Calculated properties

## CsLiTeO4 (I-4), V substituting for Te, 1 in 4
DFT (PBE) results
a: 6.020 Å
c-axis lattice parameter: 8.182 Å
⟨d⟩ from the doped site to its 4 NNs: 1.725 Å
lattice volume change on a per-atom basis: -0.796 %

## MoTe2 (molybdenum ditelluride), two-dimensional crystal
DFT (r2SCAN) results
workfunction: 4.7 eV

## B3BiAsSb (P3m1), substitutional Se on the As site (Se_As), 1 in every 4 substituted
revPBE results
remark: doubtful: it includes the strain energy of another functional's geometry
substitutional energy: 1.4 eV

## TaMoS4 (Cm), sheet, 2 layers
PBE+D3(BJ) results
cleavage energy: 0.6 J m-2

## MgSnO3 (magnesium metastannate) (R3m), substitutional Al on the Sn site (Al_Sn), at a (0001) biaxial strain of +2% (ordered structure's axes), site fraction 1/7
DFT-LDA results
remark: doubtful: it includes the strain energy of another functional's geometry
substitutional energy: -1.3 eV

## GeSi2 (P-1), neutral Ge monovacancy (V_Ge) (next to 2 Ge and 2 Si), 24 atoms per supercell
DFT (PBE) results
mean radial displacement of the defect's first coordination shell (positive outward): -0.166 Å
largest atomic shift in the host crystal: 0.413 Å

## ZrSnS4 (P-3m1), neutral Zr interstitial, 24-atom cell, from the pure elements
DFT-LDA results
energy of formation: -2.7 eV

## BiSbSe2I2 (Pmc2_1), two-dimensional crystal, 1L nanosheet
PBE+D3(BJ) results
cleavage energy: 0.6 J m-2